| Formula | Space group | Case | Method | Remark | Volume per atom [Å³/atom] |
|---|---|---|---|---|---|
| Mn3PdNi4 | Pmm2 | - | r2SCAN | not the ground state; doubtful | 12.7 |
| Ti$_4$TaC$_5$ (titanium tantalum carbide) | I4/m | P = 5 GPa | GFN1-xTB (tight binding) | - | 9.1 |
| Cu$_6$S$_5$Se | R3m | - | PET-OMAD-S (machine-learned potential) | - | 17.3 |
| CdGePSb | I2$_1$2$_1$2$_1$ | - | PBEsol | - | 26.3 |
| CSi$_3$ | Pmmn | - | PBEsol | - | 14.7 |
| Ag2PdF3Br | Amm2 | - | SevenNet-l3i5 (machine-learned potential) | - | 18.8 |
| H$_2$Cd$_2$O$_3$ | P$\bar{3}$m1 | - | LDA | - | 10.4 |
| V$_6$CoSi$_7$ (vanadium cobalt silicide) | P4/mmm | - | HSE06 | - | 12.1 |
| Al$_3$VO$_7$ (aluminum vanadium oxide) | R3m | - | HSE06 | - | 10.9 |
| In2Au2Al3Sb7 | R3m | - | PBEsol | - | 30.4 |
| Ti$_2$CSb | P6$_3$/mmc | - | HISS | - | 14.5 |
| KAlSe$_2$ (potassium aluminum selenide) | I$\bar{4}$2d | - | r2SCAN | - | 28.7 |
| intermetallic Mo$_4$WAl | C2/m | under biaxial strain of +2% in the (001) plane | r2SCAN | - | 15.9 |
| LaAlTiO$_5$ (lanthanum aluminum titanium oxide) | C2/c | under biaxial strain of +3% in the (001) plane | PBEsol | - | 12.9 |
| B$_7$Bi$_3$As$_2$Sb$_2$ | R3m | - | r2SCAN | - | 17.9 |
| CdSnO$_2$ (cadmium tin oxide) | Pmm2 | P = 16 GPa | r2SCAN+D3(BJ) | - | 13.0 |
| Pd2Mn | Pnma | - | PET-OMat-S (machine-learned potential) | not the ground state | 15.1 |
| intermetallic AgCu | R$\bar{3}$m | [0001] axis strained uniaxially by +1.5% | MEAM (force field) | - | 14.7 |
| Na$_3$ClBr$_2$ | P$\bar{3}$m1 | - | r2SCAN | - | 24.9 |
| TaSn | F-43m | - | WC | - | 30.3 |
| Sc$_3$In$_2$Al$_2$N$_7$ (scandium indium aluminum nitride) | R3m | - | PBEsol | - | 10.7 |
| monoclinic ferrocene (C$_{10}$H$_{10}$Fe) | - | P = 2 GPa | HSE06+D3(BJ) | - | 7.9 |
| PbCdSSe | R3m | - | LDA | - | 23.0 |
| ordered ZnS$_{0.5}$Te$_{0.5}$ | I$\bar{4}$2d | - | Stillinger-Weber (force field) | - | 24.2 |